When O_N (next to 3 V and 3 W) in CrV2WN4 (space group P-6m2) (1 out of 16) is calculated with DFT (r2SCAN), the ΔE_sub is -0.21 eV.